First-principles data

| Formula | Symmetry | Method | Mn atomic magnetic moment μ(Mn) [μB] | Sn atomic magnetic moment μ(Sn) [μB] | B atomic magnetic moment μ(B) [μB] |
|---|---|---|---|---|---|
| tetragonal Mn₂Co₅SnB₂ | #127 | r2SCAN | 3.62 | -0.04 | -0.12 |